Q: What does r²SCAN give for a Zn atom (bonded to 4 O; 3.19 Å from the defect) at interstitial H (charge -1; as a hydroxyl; nearest metals Zn at 2.2 Å, Zn at 2.3 Å, In at 2.5 Å, In at 2.6 Å and In at 2.7 Å) in non-crystalline InGaZnO4 formed by cooling at 270 kelvin per picosecond (remark: not checked against measurements; a learned potential made the glass; metals trap two of the electrons, and in HSE06 such forms are almost never as stable as charge +1; includes a lasting rearrangement of the glass; without the cell's charged background, about 0.2 eV higher per unit of positive charge; with the core hole its sign may differ)?
A: The Zn 1s BE shift (initial state only) vs. mean Zn BE of the defect-free film is 0.12 eV and the initial-state zinc 1s core-electron binding energy minus that of the same atom without the defect is 0.11 eV.